| compound | symmetry | system | theory | remark | isotropic average of the lattice thermal conductivity tensor at room temperature [W m-1 K-1] | 300 K lattice thermal conductivity (LTC) transverse to the c axis [W m-1 K-1] | lattice contribution to the c-axis thermal conductivity at room temperature [W m-1 K-1] | mean phonon thermal conductivity κph at room temperature, excluding phonon-isotope scattering [W m-1 K-1] |
|---|---|---|---|---|---|---|---|---|
| SnTiO4 | I-4m2 | SL with (m, n) = (1, 1) | r2SCAN | doubtful: two programs disagree under PBEsol | 11.17 | 13.65 | 6.200 | 11.26 |